Simulation summary

InGeGaTe₃ (I4mm, no. 107) | SCAN+rVV10 (remark: doubtful: the average over energy may be far from the value at the Fermi level itself, and can even change the other way) | density of states within about 0.2 eV of the Fermi level 0.330 states/eV per atom
intermetallic NbRuNiCu (Pmmm, no. 47) | HSEsol | density of states within about 0.2 eV of the Fermi level 0.164 states/eV per atom | mean Fermi velocity 5.139 10⁵ m/s
intermetallic Co₂Sn₃Pb (Fmm2, no. 42), under 2 GPa pressure | HISS+SOC | density of states within about 0.2 eV of the Fermi level 0.296 states/eV per atom
yttrium zirconium fluoride YZrF₆ (Fm3̄m, no. 225) | DFT-LDA | density of states within about 0.2 eV of the Fermi level 0.884 states/eV per atom